Simulation summary

Sc-Co-Zn compound Sc3Co2Zn (P4/mmm) / PET-OMat-S (machine-learned potential) / average volume per atom: 16 Å3/atom
RaN2 (C2/c), +0.75% biaxial strain in the (010) plane / DFT-r2SCAN / longest Ra bond length in the first coordination shell: 3.121 Å / relative change in the (010) interplanar spacing: -0.680 %